Computed values

compound & system & method & remark & polar cation–anion offset (out of plane, cation plane no. 7) [angstrom] & polar cation–anion offset (out of plane, cation plane no. 8) [angstrom] \\
\hline
a shorted capacitor of wurtzite AlN (0001) between V(111) electrodes & 8 cation planes thick, bcc V strained to fit the film, abrupt single-domain model, planes counted from the interface that the polarization points away from & r2SCAN+rVV10 & not checked against measurements; an electrode reconstructed & 0.59 & 0.62 \\